Ag in place of one Ru atom 4.4 Å below the Ru(10-11) surface / BEEF-vdW on rescaled rev-vdW-DF2 geometries (remark: the same calculation in rev-vdW-DF2 missed its lab check on pure metals) / substitution energy E_sub (Ag on the Ru site, elemental solid reference states) 1.86 eV
scandium incorporated substitutionally at one lattice site 2.0 Å into ferromagnetic nickel from its (111) surface / RPBE on rescaled rev-vdW-DF2 geometries (remark: the same calculation in rev-vdW-DF2 missed its lab check on pure metals) / E_f(Sc_Ni) vs. solid Sc and FM bulk Ni -1.11 eV / segregation energy relative to the equivalent site 4.0 Å below the surface (negative if this site is favored) -0.26 eV
Ta-site V in amorphous Ta39Al14N47, averaged over sites / PBEsol on r2SCAN geometries (remark: not checked against measurements; a learned potential made the glass) / E_f of the substitutional defect relative to bulk V and bulk Ta 0.35 eV
substitutional Zn on one Si site 5.6 Å below the Si-terminated ZrSi2(021) surface, in the c < a < b setting / BEEF-vdW on rescaled rev-vdW-DF2 geometries (remark: the same calculation in rev-vdW-DF2 missed its lab check on pure metals) / substitution energy E_sub (Zn on the Si site, elemental solid reference states) 0.75 eV
Ta-site V in amorphous Ni50Ta50, averaged over sites / r²SCAN (remark: not checked against measurements; a learned potential made the glass; only 2 sites gave a value) / E_f of the substitutional defect relative to bulk V and bulk Ta -0.12 eV
Sc in place of one Si atom in the top plane of the Si-terminated tetragonal MoSi2(112) surface / BEEF-vdW on rescaled rev-vdW-DF2 geometries (remark: the same calculation in rev-vdW-DF2 missed its lab check on pure metals) / substitution energy E_sub (Sc on the Si site, elemental solid reference states) -1.02 eV / segregation energy relative to the equivalent site 4.4 Å below the surface (negative if this site is favored) -1.92 eV
Mn substituting for one Cu atom at a depth of 3.6 Å in Cu(100) / RPBE on rescaled rev-vdW-DF2 geometries (remark: the same calculation in rev-vdW-DF2 missed its lab check on pure metals) / substitutional defect formation energy E_f (μ_Mn from the isolated atom, μ_Cu from the elemental solid) -2.95 eV / segregation energy relative to the equivalent site 5.4 Å below the surface (negative if this site is favored) 0.01 eV
P at an Ni site in a-Ni50Ta50, averaged over sites / RPBE on r2SCAN geometries (remark: not checked against measurements; a learned potential made the glass; only 2 sites gave a value) / E_f of the substitutional defect relative to bulk P and bulk Ni -0.87 eV
Nb_Ir defect 4.4 Å beneath the Al/Ir-terminated (110) surface of IrAl / r2SCAN+rVV10 on rescaled rev-vdW-DF2 geometries (remark: the same calculation in rev-vdW-DF2 missed its lab check on pure metals) / substitution energy E_sub (Nb on the Ir site, elemental solid reference states) 3.00 eV
single Zn_Si substitution 0.3 Å below the Si-terminated (021) surface of C49-TiSi2, a < c < b setting / BEEF-vdW on rescaled rev-vdW-DF2 geometries (remark: the same calculation in rev-vdW-DF2 missed its lab check on pure metals; the real surface would probably be partly covered by its own adatoms) / substitution energy E_sub (Zn on the Si site, elemental solid reference states) 0.33 eV / segregation energy relative to the equivalent site 5.1 Å below the surface (negative if this site is favored) -0.25 eV
Rh in place of one Nb atom 4.1 Å below the Si-terminated NbSi2(10-12) surface / r2SCAN+rVV10 on rescaled rev-vdW-DF2 geometries (remark: the same calculation in rev-vdW-DF2 missed its lab check on pure metals) / substitution energy E_sub (Rh on the Nb site, elemental solid reference states) 0.99 eV
Sn at an Ru site in a-Ru70Ta30, averaged over sites / RPBE on r2SCAN geometries (remark: not checked against measurements; a learned potential made the glass) / E_f of the substitutional defect relative to bulk Sn and bulk Ru 0.57 eV
H_Si defect 3.8 Å beneath the Co/Si-terminated (110) surface of CoSi2 / rev-vdW-DF2 (remark: this method missed its lab check on pure metals) / E_sub(H_Si), references ½ H2 gas and solid Si 2.03 eV
substitutional H at the W site 1.2 Å below the Si-terminated (112) surface of tetragonal WSi2, H off-centre in the vacancy, vacancy formation energy included / BEEF-vdW on rescaled rev-vdW-DF2 geometries (remark: the same calculation in rev-vdW-DF2 missed its lab check on pure metals; metastable, as the impurity lies lower away from the site) / E_sub(H_W), references ½ H2 gas and solid W 2.81 eV / segregation energy relative to the equivalent site 5.1 Å below the surface (negative if this site is favored) -0.82 eV
Sb at an Ir site in a-Ir45Ta55, averaged over sites / PBEsol on r2SCAN geometries (remark: not checked against measurements; a learned potential made the glass; only 2 sites gave a value) / E_f of the substitutional defect relative to bulk Sb and bulk Ir 1.48 eV
Ir in place of one W atom 1.5 Å below the W(100) surface / RPBE on rescaled rev-vdW-DF2 geometries (remark: the same calculation in rev-vdW-DF2 missed its lab check on pure metals) / substitution energy E_sub (Ir on the W site, elemental solid reference states) 0.33 eV / segregation energy relative to the equivalent site 4.6 Å below the surface (negative if this site is favored) -0.17 eV
B at an Ru site in a-Ru50Ti50, averaged over sites / RPBE on r2SCAN geometries (remark: not checked against measurements; a learned potential made the glass; the glass settled further at some sites) / E_f of the substitutional defect relative to bulk B and bulk Ru 0.56 eV
Ir_Ti defect 3.8 Å beneath the Si/Ti-terminated (0001) surface of Ti5Si3 / BEEF-vdW on rescaled rev-vdW-DF2 geometries (remark: the same calculation in rev-vdW-DF2 missed its lab check on pure metals) / substitution energy E_sub (Ir on the Ti site, elemental solid reference states) -0.23 eV
one niobium atom incorporated on the nickel sublattice of NiSi at 1.6 Å below the Ni/Si-terminated (010) face, lattice parameters b < a < c / RPBE on rescaled rev-vdW-DF2 geometries (remark: the same calculation in rev-vdW-DF2 missed its lab check on pure metals; metastable, as a structure with a displaced host atom lies lower) / E_f(Nb_Ni) vs. solid Nb and FM bulk Ni 0.78 eV / segregation energy relative to the equivalent site 5.0 Å below the surface (negative if this site is favored) -1.04 eV
substitutional Hf on one Sc site 2.6 Å below the Sc-terminated ScSi(010) surface, in the c < a < b setting / rev-vdW-DF2 (remark: this method missed its lab check on pure metals) / substitution energy E_sub (Hf on the Sc site, elemental solid reference states) 0.18 eV
Mo in place of one Ta atom 3.7 Å below the N-terminated ε-TaN(10-11) surface / rev-vdW-DF2 (remark: this method missed its lab check on pure metals) / substitution energy E_sub (Mo on the Ta site, elemental solid reference states) 2.00 eV
Ta at an W site in a-W50Si20N30, averaged over sites / RPBE on r2SCAN geometries (remark: not checked against measurements; a learned potential made the glass) / E_f of the substitutional defect relative to bulk Ta and bulk W -1.08 eV
Nb substituting for one Rh atom at a depth of 5.2 Å in Rh(110) / RPBE on rescaled rev-vdW-DF2 geometries (remark: the same calculation in rev-vdW-DF2 missed its lab check on pure metals) / substitution energy E_sub (Nb on the Rh site, elemental solid reference states) -1.88 eV
Bi at an Ti site in a-TiSi, averaged over sites / RPBE on r2SCAN geometries (remark: not checked against measurements; a learned potential made the glass) / E_f of the substitutional defect relative to bulk Bi and bulk Ti 2.80 eV